amorphous InGaZnO4 with a low mass density of 5.53 g cm⁻³, Ga atom (bonded to 4 O; 3.30 Å from the defect) at an O vacancy holding two H (charge 0; as two H on metals; the missing O was bonded to 1 In, 1 Ga and 1 Zn; nearest metals Zn at 2.6 Å, In at 2.6 Å, Ga at 2.7 Å, Zn at 2.9 Å and Zn at 3.2 Å)
functional: r2SCAN
remark: not checked against measurements; a learned potential made the glass; with the core hole its sign may differ
ΔEB(Ga 1s, initial state) with respect to the pristine-film Ga average: -0.16 eV
defect-induced initial-state shift in the Ga 1s binding energy of the same atom: -0.07 eV

a-In-Ga-O (cation ratio In:Ga = 1:2), Ga atom (neighbours O at 1.87, 1.97, 2.03 and 2.10 Å; H at 1.55 Å; nearest metal Ga at 2.78 Å; 1.55 Å from the defect) at interstitial H (charge -1; as H on metal; nearest metals Ga at 1.5 Å, Ga at 2.2 Å, Ga at 2.8 Å, Ga at 3.1 Å and Ga at 3.7 Å)
functional: r2SCAN
remark: not checked against measurements; a learned potential made the glass; usually not the lowest form at this charge; includes a lasting rearrangement of the glass; without the cell's charged background, about 0.2 eV higher per unit of positive charge; with the core hole its sign may differ
ΔEB(Ga 1s, initial state) with respect to the pristine-film Ga average: -0.35 eV
defect-induced initial-state shift in the Ga 1s binding energy of the same atom: -0.35 eV

a-In-Ga-O (cation ratio In:Ga = 3:1), Ga atom (bonded to 4 O; 2.75 Å from the defect) at interstitial H (charge -1; as H on metal; nearest metals In at 1.9 Å, In at 2.0 Å, Ga at 2.8 Å, Ga at 3.2 Å and In at 3.4 Å)
functional: r2SCAN
remark: not checked against measurements; a learned potential made the glass; usually not the lowest form at this charge; without the cell's charged background, about 0.2 eV higher per unit of positive charge; with the core hole its sign may differ
ΔEB(Ga 1s, initial state) with respect to the pristine-film Ga average: -0.03 eV
defect-induced initial-state shift in the Ga 1s binding energy of the same atom: -0.06 eV

amorphous multicomponent oxide with In, Ga and Zn cations in a mole ratio of 3:1:2, Ga atom (bonded to 4 O; 2.92 Å from the defect) at interstitial H (charge -1; as H on metal; nearest metals In at 1.7 Å, Ga at 2.9 Å, In at 3.0 Å, In at 3.4 Å and In at 3.4 Å)
functional: r2SCAN
remark: not checked against measurements; a learned potential made the glass; usually not the lowest form at this charge; without the cell's charged background, about 0.2 eV higher per unit of positive charge; with the core hole its sign may differ
ΔEB(Ga 1s, initial state) with respect to the pristine-film Ga average: 0.16 eV
defect-induced initial-state shift in the Ga 1s binding energy of the same atom: -0.15 eV

amorphous multicomponent oxide with In, Ga and Zn cations in a mole ratio of 1:3:6, Ga atom (bonded to 4 O; 2.73 Å from the defect) at an O vacancy (charge +2; the missing O was bonded to 2 Ga and 1 Zn; nearest metals Ga at 1.8 Å, Zn at 2.0 Å, Ga at 2.7 Å, Zn at 3.0 Å and Zn at 3.5 Å)
functional: r2SCAN
remark: not checked against measurements; a learned potential made the glass; includes a lasting rearrangement of the glass; without the cell's charged background, about 0.2 eV higher per unit of positive charge; with the core hole its sign may differ
ΔEB(Ga 1s, initial state) with respect to the pristine-film Ga average: 0.00 eV
defect-induced initial-state shift in the Ga 1s binding energy of the same atom: 0.05 eV

amorphous multicomponent oxide with In, Ga and Zn cations in a mole ratio of 1:2:1, Ga atom (bonded to 4 O; 3.78 Å from the defect) at interstitial H (charge +1; as a hydroxyl; nearest metals Zn at 2.4 Å, Ga at 2.4 Å, In at 2.4 Å, Ga at 2.8 Å and In at 2.8 Å)
functional: r2SCAN
remark: not checked against measurements; a learned potential made the glass; without the cell's charged background, about 0.2 eV higher per unit of positive charge; with the core hole its sign may differ
ΔEB(Ga 1s, initial state) with respect to the pristine-film Ga average: 0.07 eV
defect-induced initial-state shift in the Ga 1s binding energy of the same atom: -0.03 eV

amorphous multicomponent oxide with In, Ga and Zn cations in a mole ratio of 2:2:1, Ga atom (bonded to 4 O; 3.04 Å from the defect) at interstitial H (charge -1; as H on metal; nearest metals Ga at 1.7 Å, Zn at 1.7 Å, In at 3.0 Å, Ga at 3.0 Å and In at 3.2 Å)
functional: r2SCAN
remark: not checked against measurements; a learned potential made the glass; usually not the lowest form at this charge; includes a lasting rearrangement of the glass; without the cell's charged background, about 0.2 eV higher per unit of positive charge; with the core hole its sign may differ
ΔEB(Ga 1s, initial state) with respect to the pristine-film Ga average: -0.24 eV
defect-induced initial-state shift in the Ga 1s binding energy of the same atom: -0.04 eV

amorphous multicomponent oxide with In, Ga and Zn cations in a mole ratio of 1:3:2, Ga atom (bonded to 4 O; 2.77 Å from the defect) at interstitial H (charge +1; as a hydroxyl; nearest metals Ga at 2.5 Å, Zn at 2.6 Å, Zn at 2.6 Å, Zn at 2.7 Å and Zn at 2.7 Å)
functional: r2SCAN
remark: not checked against measurements; a learned potential made the glass; without the cell's charged background, about 0.2 eV higher per unit of positive charge; with the core hole its sign may differ
ΔEB(Ga 1s, initial state) with respect to the pristine-film Ga average: -0.15 eV
defect-induced initial-state shift in the Ga 1s binding energy of the same atom: 0.20 eV